Simulation summary

At the WC level, the (11-20) surface of Hf2C [R-3m] (8.1 Å film) (remark: doubtful: the average over energy may be far from the value at the Fermi level itself, and can even change the other way) shows a density of electronic states g(E) within roughly 0.2 eV on either side of the Fermi level of 0.736 states/eV per atom.
According to r²SCAN+SOC, Au2Zn2In [P4/mbm] has a density of electronic states g(E) within roughly 0.2 eV on either side of the Fermi level of 0.275 states/eV per atom.
At the r2SCAN meta-GGA level, the (100) surface of YIr$_2$GaSi (yttrium iridium gallium silicide) [P4/nmm] (d$_{slab}$ = 8.1 Å) shows a density of electronic states g(E) within roughly 0.2 eV on either side of the Fermi level of 0.588 states/eV per atom.
At the r2SCAN meta-GGA level, the (11-20) surface of HfAgZn [P-6m2] (6.8 Å film) shows a density of electronic states g(E) within roughly 0.2 eV on either side of the Fermi level of 0.905 states/eV per atom.
According to DFT (PBEsol), an isolated sheet of NbPtS$_2$Se$_2$ [Pm] (2-layer-thick film) has a density of electronic states g(E) within roughly 0.2 eV on either side of the Fermi level of 0.535 states/eV per atom.
At the r²SCAN+D3(BJ) level, the (11-20) surface of Sc2N [P63mc] (6.4 Å film) shows a density of electronic states g(E) within roughly 0.2 eV on either side of the Fermi level of 1.037 states/eV per atom.
According to HSE06 hybrid DFT, the ordered NbW$_{0.2}$Mo$_{0.8}$(101) surface [P4/mmm] (d$_{slab}$ = 9.4 Å) has a density of electronic states g(E) within roughly 0.2 eV on either side of the Fermi level of 0.680 states/eV per atom.
At the DFT (PBEsol) level, the (100) surface of RbMnSe$_2$ (rubidium manganese selenide) [I$\bar{4}$m2] (d$_{slab}$ = 5.9 Å) (remark: doubtful) shows a density of electronic states g(E) within roughly 0.2 eV on either side of the Fermi level of 0.527 states/eV per atom.
According to r2SCAN meta-GGA, WPt4 [I4/m] has a density of electronic states g(E) within roughly 0.2 eV on either side of the Fermi level of 0.803 states/eV per atom.
According to r²SCAN+D3(BJ)-ATM, the (100) surface of ScNb$_2$Si$_2$ (scandium niobium silicide) [P4/mbm] (d$_{slab}$ = 10.3 Å) has a density of electronic states g(E) within roughly 0.2 eV on either side of the Fermi level of 0.754 states/eV per atom.
At the BEEF-vdW level, Y$_2$Ni$_2$Cu$_3$ intermetallic [C2/m] shows a density of electronic states g(E) within roughly 0.2 eV on either side of the Fermi level of 0.578 states/eV per atom.
According to N12, the (11$\bar{2}$0) surface of TaVMoC$_2$ (tantalum vanadium molybdenum carbide) [R3m] (d$_{slab}$ = 9.1 Å) has a density of electronic states g(E) within roughly 0.2 eV on either side of the Fermi level of 0.693 states/eV per atom.
At the HSE12s level, Au$_2$PdSn intermetallic [I$\bar{4}$m2] shows a density of electronic states g(E) within roughly 0.2 eV on either side of the Fermi level of 0.328 states/eV per atom and a mean magnitude of the group velocity on the Fermi surface of 10.30 10⁵ m/s.
At the DFT (PBEsol) level, the (10$\bar{1}$1) surface of Pt$_6$Ga$_8$Ge (platinum gallium germanide) [R$\bar{3}$] (d$_{slab}$ = 11.8 Å) shows a density of electronic states g(E) within roughly 0.2 eV on either side of the Fermi level of 0.336 states/eV per atom.
According to r2SCAN meta-GGA, the (110) surface of VCrMnGe (vanadium chromium manganese germanide) [F$\bar{4}$3m] (d$_{slab}$ = 8.1 Å) (remark: doubtful) has a density of electronic states g(E) within roughly 0.2 eV on either side of the Fermi level of 0.524 states/eV per atom, a spin polarisation of the electronic states near the Fermi level of -1.63 % and a largest atomic spin magnetic moment of 3.249 μB.
At the r2SCAN meta-GGA level, the (100) surface of La$_4$SnSe$_3$ (lanthanum tin selenide) [I4/mmm] (d$_{slab}$ = 6.1 Å) shows a density of electronic states g(E) within roughly 0.2 eV on either side of the Fermi level of 0.546 states/eV per atom.
At the DFT (PBEsol) level, the (100) surface of Zr$_2$PdGe$_2$ (zirconium palladium germanide) [P4/mbm] (d$_{slab}$ = 9.9 Å) shows a density of electronic states g(E) within roughly 0.2 eV on either side of the Fermi level of 0.718 states/eV per atom.
At the r²SCAN+SOC level, the (010) surface of LaPd$_2$Sn$_2$ intermetallic [C2/m] (d$_{slab}$ = 13.6 Å) shows a density of electronic states g(E) within roughly 0.2 eV on either side of the Fermi level of 0.529 states/eV per atom.
At the HSE06 hybrid DFT level, a (100) slab of Fe$_2$Pt$_2$Ni$_5$ intermetallic (around 12 Å in thickness, indices relative to the ordered structure's axes, outermost Ni exchanged for Mn) shows a density of electronic states g(E) within roughly 0.2 eV on either side of the Fermi level of 0.356 states/eV per atom, a spin polarisation of the electronic states near the Fermi level of -29.98 % and a largest atomic spin magnetic moment of 4.100 μB.
At the DFT (PBEsol) level, the (100) surface of Pd8As2P [C2/m] (20.2 Å film) shows a density of electronic states g(E) within roughly 0.2 eV on either side of the Fermi level of 0.419 states/eV per atom.
At the r2SCAN meta-GGA level, the (001) surface of Ta4NbC4 [I4/m] (4.4 Å film) shows a density of electronic states g(E) within roughly 0.2 eV on either side of the Fermi level of 0.469 states/eV per atom.
At the EV93 level, the (110) surface of Pt$_3$Ni intermetallic [Pmmm] (d$_{slab}$ = 8.8 Å) shows a density of electronic states g(E) within roughly 0.2 eV on either side of the Fermi level of 1.507 states/eV per atom, a spin polarisation of the electronic states near the Fermi level of -41.59 % and a largest atomic spin magnetic moment of 0.950 μB.
According to DFT (PBEsol), the (001) surface of BiMnO3 [Pnma] (5.4 Å film) has a density of electronic states g(E) within roughly 0.2 eV on either side of the Fermi level of 0.144 states/eV per atom, a spin polarisation of the electronic states near the Fermi level of 100 % and a largest atomic spin magnetic moment of 3.175 μB.
At the r²SCAN+SOC level, the (110) surface of MgNbPt$_2$ intermetallic [P4/mmm] (d$_{slab}$ = 4.0 Å) shows a density of electronic states g(E) within roughly 0.2 eV on either side of the Fermi level of 0.705 states/eV per atom.